r²SCAN+rVV10 run on rhombohedral Y3In3UTe8 (R-3m) finished: centre of gravity of the occupied U 5f states with respect to the top of the valence band = -1.02 eV, Te 5s orbital occupancy per atom = 1.7, centre of gravity of the occupied Te 5s states with respect to the top of the valence band = -11.14 eV, Te 5p orbital occupancy per atom = 4.5, centre of gravity of the occupied Te 5p states with respect to the top of the valence band = -2.69 eV
r²SCAN+rVV10 run on orthorhombic BaDy2Te4 (Pnma) finished: centre of gravity of the occupied Te 5p states with respect to the top of the valence band = -2.01 eV
r²SCAN+rVV10 run on tetragonal AgInI4 (I-4) finished: centre of gravity of the occupied I 5p states with respect to the top of the valence band = -1.74 eV
r²SCAN+rVV10 run on Cs2HgZrSe4 (Fddd) finished: centre of gravity of the occupied Se 4p states with respect to the top of the valence band = -1.25 eV
r²SCAN+rVV10 run on trigonal Cs3Sb2Br6Cl3 (P-3m1) finished: centre of gravity of the occupied Br 4p states with respect to the top of the valence band = -2.39 eV, Cl 3p orbital occupancy per atom = 5.6, centre of gravity of the occupied Cl 3p states with respect to the top of the valence band = -2.87 eV
r²SCAN+rVV10 run on Cs3Ca2US6 (C2/m) finished: centre of gravity of the occupied S 3p states with respect to the top of the valence band = -1.70 eV
r²SCAN+rVV10 run on rhombohedral HgSnSe (R3m) finished: centre of gravity of the occupied Se 4p states with respect to the top of the valence band = -2.65 eV
r²SCAN+rVV10 run on triclinic FrGaSeS (P-1) finished: centre of gravity of the occupied S 3p states with respect to the top of the valence band = -1.76 eV